DFT results

| formula | symmetry | theory | remark | result |
|---|---|---|---|---|
| Rb₂Ra₂S₃ | C2/m | r²SCAN+D4 | doubtful | directional harmonic mean hole mass ⟨1/m_h*⟩⁻¹ 1.173 mₑ |
| magnesium gallium selenide | P4̄2m | LDA | doubtful | directional harmonic mean hole mass ⟨1/m_h*⟩⁻¹ 0.766 mₑ |
| Li₂Bi₂O₂SSe | P4mm | HSE06+D3(BJ) | doubtful | directional harmonic mean hole mass ⟨1/m_h*⟩⁻¹ 0.728 mₑ |
| TeAsCl | P3m1 | r²SCAN+D3(BJ) | - | directional harmonic mean hole mass ⟨1/m_h*⟩⁻¹ 0.853 mₑ |
| LiYI4 | C2/m | rVV10 | - | directional harmonic mean hole mass ⟨1/m_h*⟩⁻¹ 0.765 mₑ; VRH shear modulus G 8.81 GPa; Hill Young's modulus E_H 22.49 GPa; Poisson's ratio ν_H in the Hill approximation 0.276 |
| Si₂STe₂Se | Cm | rVV10 | doubtful | directional harmonic mean hole mass ⟨1/m_h*⟩⁻¹ 1.120 mₑ |
| Rb₂Pt | Fm3̄m | TPSS | doubtful | directional harmonic mean hole mass ⟨1/m_h*⟩⁻¹ 6.943 mₑ |
| CsRbAlGaS₄ | C2 | vdW-DF2 | - | directional harmonic mean hole mass ⟨1/m_h*⟩⁻¹ 2.156 mₑ; alloy formation enthalpy from the C2 parent compounds CsRbAl₂S₄ and CsRbGa₂S₄ 2.197 meV/atom |
| strontium pyroniobate | C2/m | PBEsol | doubtful | directional harmonic mean hole mass ⟨1/m_h*⟩⁻¹ 1.772 mₑ |
| Cs₄Au₂SbAs | Amm2 | PBEsol+D3(BJ) | - | directional harmonic mean hole mass ⟨1/m_h*⟩⁻¹ 0.804 mₑ |
| Zr₂Pt₂GaBi | I4̄2d | r²SCAN | - | directional harmonic mean hole mass ⟨1/m_h*⟩⁻¹ 0.452 mₑ |
| LaIn₂O₄I | P4/mmm | r²SCAN | - | directional harmonic mean hole mass ⟨1/m_h*⟩⁻¹ 0.769 mₑ |
| SrCdAsI | R3̄m | TASK | - | directional harmonic mean hole mass ⟨1/m_h*⟩⁻¹ 0.395 mₑ |
| BaH₄O₂BrCl | Cm | PBEsol | doubtful | directional harmonic mean hole mass ⟨1/m_h*⟩⁻¹ 2.857 mₑ |
| Li₂InAlSe₄ | I4̄ | PBEsol+D3 | - | directional harmonic mean hole mass ⟨1/m_h*⟩⁻¹ 0.584 mₑ |
| Mg₂Zn₃Se₅ | R3m | LDA+U | - | directional harmonic mean hole mass ⟨1/m_h*⟩⁻¹ 0.353 mₑ |